Calculated properties

compound	system	functional	remark	log10 of the rate constant of crossing the barrier in s⁻¹ (from the adsorbed state, 100 °C)	log10 of the rate constant of crossing the barrier in s⁻¹ (from the adsorbed state, 200 °C)	log10 of the rate constant of crossing the barrier in s⁻¹ (from the adsorbed state, 300 °C)	log10 of the rate constant of crossing the barrier in s⁻¹ (from the adsorbed state, 400 °C)
Si(100)-(2×1), with one NH2 and one H on each dimer, and every NH2 on the same side of the row	reaction N-H* + HfCl4 → N-HfCl3* + HCl (first ligand exchange), 1.18 nm² cell	transition-state theory on HSE06-D3(BJ)//r2SCAN+rVV10	r2SCAN+rVV10 missed its lab check on barriers; a higher saddle may lie on the way; the products lie above the transition state	-1.5	1.6	3.5	4.9